Calculations on interstitial C in BN (F-43m) with DFT (r2SCAN) yield a shortest C–N bond length, q = +2 of 1.35 Å, a shortest C–N bond length, q = +1 of 1.23 Å, a shortest C–N bond length, q = 0 of 1.26 Å, a shortest C–N bond length, q = -1 of 1.31 Å and a shortest C–N bond length, q = -2 of 1.33 Å.
With hybrid DFT (HSE06), we obtain for interstitial C in wurtzite GaN (P63mc) a shortest C–N bond length, q = +4 of 1.22 Å, a shortest C–N bond length, q = +2 of 1.16 Å, a shortest C–N bond length, q = +1 of 1.23 Å, a shortest C–N bond length, q = 0 of 1.31 Å and a shortest C–N bond length, q = -1 of 1.39 Å.
With DD-RSH-CAM, we obtain for interstitial C in wurtzite AlN (P63mc) a shortest C–N bond length, q = +4 of 1.34 Å, a shortest C–N bond length, q = +2 of 1.16 Å, a shortest C–N bond length, q = +1 of 1.23 Å, a shortest C–N bond length, q = 0 of 1.31 Å, a shortest C–N bond length, q = -1 of 1.41 Å and a shortest C–N bond length, q = -2 of 1.53 Å.
With DD-RSH-CAM, we obtain for C on N's site in alpha-Si3N4 (P31c) (on the 2a site with 3 Si neighbours at a mean 1.73 Å) a shortest C–N bond length, q = +1 of 1.65 Å, an off-center distance of the C dopant, charge state +1 of 0.60 Å, a shortest C–Si bond length, q = 0 of 1.81 Å, an off-center distance of the C dopant, charge state 0 of 0.01 Å, a shortest C–Si bond length, q = -1 of 1.74 Å and an off-center distance of the C dopant, charge state -1 of 0.01 Å.
With DD-RSH-CAM, we obtain for C on Y's site in YAl3N4 (Cm) (an ordered alloy) a shortest C–N bond length, q = +1 of 1.37 Å, an off-center distance of the C dopant, charge state +1 of 0.81 Å, a shortest C–N bond length, q = -1 of 1.35 Å and an off-center distance of the C dopant, charge state -1 of 1.32 Å.
With DD-RSH-CAM, we obtain for interstitial C in ScAl7N8 (Cm) (an ordered alloy) a shortest C–N bond length, q = +4 of 1.36 Å, a shortest C–N bond length, q = +3 of 1.44 Å, a shortest C–N bond length, q = +2 of 1.52 Å, a shortest C–N bond length, q = +1 of 1.24 Å, a shortest C–N bond length, q = 0 of 1.33 Å and a shortest C–N bond length, q = -1 of 1.40 Å.
With DD-RSH-CAM, we obtain for a C atom occupying a Ga lattice site in ordered Ga0.125Al0.875N (Cm) (chemically ordered alloy) a shortest C–N bond length, q = +1 of 1.56 Å, an off-center distance of the C dopant, charge state +1 of 0.01 Å, a shortest C–N bond length, q = 0 of 1.48 Å, an off-center distance of the C dopant, charge state 0 of 0.63 Å, a shortest C–N bond length, q = -1 of 1.56 Å and an off-center distance of the C dopant, charge state -1 of 0.97 Å.